First-principles data

SrMn2F6 (C2/m) by r2SCAN+rVV10 (remark: not the ground state; doubtful) → hole mass (harmonic mean over directions) 8.277 m_e
Cd2SnGeP2As2 (C2) by TASK → hole mass (harmonic mean over directions) 0.172 m_e
ordered Na$_{0.5}$Li$_{0.5}$N$_3$ (P2/m, No. 10) by r2SCAN+D3(BJ) → hole mass (harmonic mean over directions) 2.003 m_e
ordered W$_{0.5}$Mo$_{0.5}$SSe (P2/m, No. 10) by vdW-DF2 → hole mass (harmonic mean over directions) 0.943 m_e